Computed values

* PdPt3Se8 (space group R-3), +2.4% biaxial strain in the (0001) plane, other dimensions held: PBEsol density of electronic states g(E) within roughly 0.4 eV on either side of the Fermi level 0.624 states/eV per atom, strain-induced change in total energy 17.10 meV atom⁻¹, average in-plane stress (σ_xx + σ_yy)/2 (tensile > 0) 5.571 GPa
* Mg4IrPtAl2 (space group P-6m2), at 2 GPa: PET-OMAD-S (machine-learned potential) volume 17.1 Å^3/atom
* Mg3HgSe2Te2 (space group Amm2): sX-LDA strong-absorption onset (α = 10 μm⁻¹) 2.550 eV, 589 nm reflectivity 21.25 %, n at 589 nm 2.690, extinction coefficient κ (λ = 589 nm) 0.215, n at 193 nm 2.155, extinction coefficient κ (λ = 193 nm) 1.845
* intermetallic HfRh5Ni2 (space group I4/mmm): PET-OMat-S (machine-learned potential) elastic tensor component C44 139.6 GPa, ν_H 0.298, polycrystalline P-wave velocity 5.332 km s⁻¹, v_t (polycrystal) 2.861 km s⁻¹, θ_D from the mean sound velocity 395.0 K
* La2Au3Al4Ge (space group P-4m2), -3% uniaxial strain along [100]: PBEsol density of electronic states g(E) within roughly 0.2 eV on either side of the Fermi level 0.383 states/eV per atom, strain-induced change in total energy 5.460 meV atom⁻¹, applied uniaxial stress (σ > 0 for tension) -3.109 GPa
* LaTiZr6 (space group P-6m2): SCAN+rVV10 density of electronic states g(E) within roughly 0.2 eV on either side of the Fermi level 0.897 states/eV per atom
* titanium niobium silicide (TiNb2Si2) (space group P4/mbm): LDA density of electronic states g(E) within roughly 0.2 eV on either side of the Fermi level 0.289 states/eV per atom
* Ga3InSbAs3 (space group P1): LC-ωPBE volume 24.2 Å^3/atom
* BeHg3SeTe3 (space group Amm2), at 2 GPa: HSE06 strong-absorption onset (α = 10 μm⁻¹) 2.166 eV, 589 nm reflectivity 31.25 %, n at 589 nm 3.479, extinction coefficient κ (λ = 589 nm) 0.424, n at 193 nm 1.983, extinction coefficient κ (λ = 193 nm) 1.875
* Pd3TaTeSe7 (space group Pm): TASK density of electronic states g(E) within roughly 0.4 eV on either side of the Fermi level 0.378 states/eV per atom
* Bi2Na2O2SSe (space group Cm): r2SCAN E_f -1.06 eV/atom
* rubidium tantalum niobium oxide (Rb2TaNbO6) (space group Imm2), under +1.12% shear between [010] and [100]: r2SCAN strain-induced change in total energy 0.573 meV atom⁻¹, shearing stress 1.198 GPa
* Zr3GeO8 (space group I-42m), +1.6% axial strain in the [001] direction: rigid-ion Morse (force field) strain-induced change in total energy 3.466 meV atom⁻¹, applied uniaxial stress (σ > 0 for tension) 6.117 GPa
* Pd6Si (space group P4/mmm), at 6 GPa: PBEsol volume 14.3 Å^3/atom
* intermetallic Nb4Zn3 (space group P6/mmm): PBEsol volume 15.7 Å^3/atom
* vanadium titanium hafnium nitride (V2Ti3Hf2N7) (space group R3m): BEEF-vdW density of electronic states g(E) within roughly 0.4 eV on either side of the Fermi level 0.532 states/eV per atom